First-principles data

monoclinic HfO2 (space group P21/c), C on O's site next to interstitial H, on the O site with 4 Hf neighbours at a mean 2.20 Å, net spin 1 μB at charge -2 and 0 μB at charge -3 by HISS (remark: one charge is never the lowest (negative U); the pair isn't bound at some charges; the host also self-traps holes; such values missed their lab check) -> emission bandwidth at 0 K for hole capture by a center of charge -3 0.51 eV